* dicobalt hexacarbonyl tert-butylacetylene adsorbed on bare Rh(111), coverage 1.01 per nm², intact: r2SCAN+rVV10 (remark: at best metastable, as a reacted form is lower in r2SCAN+rVV10) distortion energy of the surface on adsorption 0.55 eV, deformation energy of the adsorbate 3.74 eV, adsorbate-surface interaction energy E_int at the adsorbed geometry -9.27 eV, ΔEc,nl on adsorption (nonlocal dispersion term) -1.56 eV
* NH3 on TiN(111) with θ(O) = 1 ML in the next N lattice positions and θ(H) = 1/3 ML on top of the O, molecular adsorption, coverage 1.08 nm⁻²: r2SCAN+rVV10 (remark: an idealized termination) distortion energy of the surface on adsorption 0.20 eV, deformation energy of the adsorbate 0.01 eV, adsorbate-surface interaction energy E_int at the adsorbed geometry -0.92 eV, ΔEc,nl on adsorption (nonlocal dispersion term) -0.13 eV, ΔZPE_ads 0.10 eV, largest harmonic wavenumber of the adsorbed species 3609 cm-1